{"compound": "Ti5Ga2N3", "space_group": "R-3m", "method": "the RPA on formation and cohesion (on r2SCAN's orbitals)", "remark": "from hcp Ti", "formation energy by the RPA [eV per atom]": -1.33}